According to r2SCAN meta-GGA, Al1 H6 Mn1 (R-3) (remark: doubtful: it relaxed to a cell whose proportions differ from the given one's by over 8%) has a lowest optical phonon at the zone centre (negative if imaginary) of 265.9 cm⁻¹.
According to r2SCAN meta-GGA, Cd1 Mg3 Se8 Zn4 (P3m1) has a density of 4.518 g/cm³, a mean distance to the nearest neighbour of 2.493 Å, a lattice constant a of 4.114 Å, a lattice constant c of 27.05 Å and a mean distance from the Se site to its 4 nearest neighbours of 2.526 Å.
At the r2SCAN meta-GGA level, Co1 Fe1 Rh1 Si1 (F-43m) (+1% [001] uniaxial strain) shows a lowest optical phonon at the zone centre (negative if imaginary) of 206.9 cm⁻¹.
According to HSE06 hybrid DFT, Ga1 In1 P1 Sb1 (Pmm2) (+1.5% [100] uniaxial strain) has a calculated band gap of 0.62 eV.
According to HSE06 hybrid DFT, C3 Nb1 Si1 W1 (P3m1) (remark: without LO-TO splitting) has a top optical phonon of 764 cm-1.
According to DFT (PBEsol), Na2GeClBr3 (Immm) has an energy of formation of -1.19 eV/atom.
According to DFT-LDA, Al2 As3 B4 Sb3 (P3m1) has a volume of 18.5 Å³/atom.
According to DFT (PBEsol), ordered CdI1.5Cl1.5 (C2) (+2% biaxial strain parallel to (001)) has an energy relative to the unstrained cell of 0.660 meV/atom and a mean in-plane stress, positive in tension of 0.126 GPa.